formula  space group  case  theory  electron affinity (EA) [eV]
(11-20) Rb2HfF6 surface  P-3m1, #164  film 12.2 angstroms in thickness  r²SCAN  1.28